{"compound": "Hf4Ge5Se5", "space_group": "I4/mmm", "method": "r2SCAN+rVV10", "bulk elastic modulus [GPa]": 95}
{"compound": "BeGaVO4", "space_group": "Pnma", "method": "r2SCAN", "remark": "the magnetic order is undecided", "net magnetic moment μ [μB per atom]": 0.00}
{"compound": "LiMg2AlF8", "space_group": "P-421m", "method": "r2SCAN", "theoretical density [g/cm3]": 3.14, "formation energy with respect to competing phases [meV atom⁻¹]": 37, "E_coh [eV/atom]": 5.02}
{"compound": "ditantalum pentoxide", "space_group": "Pmmn", "system": "O monovacancy", "method": "a hydrogen-like model (on r2SCAN's band mass)", "remark": "a hydrogen-like estimate", "ΔE between deepest V_anion level and nearest band edge (HSE06) [eV]": 0.02, "HSE06 donor charge transition level below the conduction band minimum [eV]": 0.00}
{"compound": "AgBi5Ta4O18", "space_group": "Pmc21", "system": "(100) surface", "method": "r2SCAN", "surface energy γ [J/m2]": 0.75}
{"compound": "Ni2Te", "space_group": "P-3m1", "method": "r2SCAN", "heat of formation [eV/atom]": -0.13}
{"compound": "IrBe2Al", "space_group": "F-43m", "method": "r2SCAN", "average volume per atom [Å³/atom]": 11.5}
{"compound": "ZnSc2Se4 spinel", "method": "r2SCAN", "shear modulus G [GPa]": 30, "Young's modulus (Y) [GPa]": 78}